{"compound": "tetragonal La2PtO2(103) surface", "space_group": "No. 139", "system": "terminated by O over La, from the bulk band edges", "method": "HSE06", "ionization potential [eV]": 3.72}